DFT results

HSE06 run on indium gallium zinc oxide [No. 10], v_Ga-Al_Ga complex, Ga and Zn ordered in rows, charge -2, spin 1/2, about Cs symmetry, nucleus: In with 6 O at 2.16 to 2.24 Å, 3.08 Å from the atom with the most spin finished: quadrupolar coupling constant CQ of ¹¹⁵In = 197 MHz, EFG asymmetry (Vxx − Vyy)/Vzz = 0.52, integrated spin magnetization in the atom's Voronoi volume = -0.002 electrons, PAW-sphere s spin population of the atom = -0.001 electrons, Np↑ − Np↓ in the atom's PAW sphere = -0.002 electrons
r2SCAN on HSE06 geometries run on cubic diindium trioxide, O_i, charge +1, spin 1/2, about C1 symmetry, nucleus: In with 6 O at 2.08 to 2.21 Å, 3.15 Å from the atom with the most spin finished: quadrupolar coupling constant CQ of ¹¹⁵In = 154 MHz, integrated spin magnetization in the atom's Voronoi volume = -0.001 electrons